First-principles data

monoclinic CaGe4O9 [C2, no. 5], biaxially strained by -1% in the (010) plane | r2SCAN | mean electron mass 0.36 m_e
triclinic SnTiMg4O8 [P-1, no. 2] | r2SCAN | mean electron mass 1.17 m_e